DFT results

Q: What does rev-vdW-DF2 give for O8 Pb3 Sb2 (space group C2/m) (-1.5% equibiaxial strain in (001))?
A: The V/N is 16.1 Å³ per atom.

Q: What does r²SCAN give for Cr1 Cs1 H6 Mg1 Rb1 (space group P3m1) (collinear AFM, moments changing sign from one (101̄0) plane to the next)?
A: The largest local magnetic moment (spin contribution) is 1.581 μ_B and the energy referenced to the state obtained from a ferromagnetic (FM) initial guess is 0.13 meV per Cr atom.

Q: What does vdW-DF3-opt2 give for Sb1 Te1 (space group Fm3̄m)?
A: The V/N is 31.2 Å³ per atom.

Q: What does mBEEF give for C₈H₁₂S₄ (space group P1̄) (at p = 1.5 GPa) (remark: doubtful)?
A: The electron effective mass is 2.16 m_0.

Q: What does HSE06 give for P1 Sr1 (space group P6₃/mmc) (initially NiAs-type) (remark: doubtful: it includes the strain energy of another functional's geometry)?
A: The structural energy difference relative to the C2/m form is 347.4 meV/atom.

Task: estimate the rVV10 result for Pb4H6Cl10Si4 (space group P-1) (-2.4% uniaxial strain along [100]).
Answer: calculated E_g^dir 1.908 eV

Q: What does PBEsol give for SrMnAs (space group P4/nmm) (at 4.5 GPa)?
A: The V/N is 20.1 Å³ per atom.

Task: estimate the r²SCAN result for Ca4 Mg1 Sr1 (space group P4/mmm) (remark: without LO-TO splitting).
Answer: highest optical phonon frequency at Γ 195 cm⁻¹

Q: What does WC give for Ba4 Ge4 Mg1 Sr3 (space group Pm) (remark: doubtful: the gap is so narrow that the bands may be crossed or inverted)?
A: The calculated VBM–CBM gap is 0.04 eV.

Q: What does TM give for Au7 Cu1 Pd1 (space group P312)?
A: The density of states within about 0.4 eV of the Fermi energy is 0.325 states/eV per atom.

Q: What does PBEsol give for Ag3 Cu1 Se2 (space group Ibam) (remark: doubtful: it relaxed to a cell whose proportions differ from the given one's by over 8%)?
A: The V/N is 18.5 Å³ per atom.

Q: What does r²SCAN give for Fe1 P2 Pt1 (space group P2₁/m) (with the lattice vectors of RuFeP₂)?
A: The density of states within about 0.2 eV of the Fermi energy is 0.500 states/eV per atom.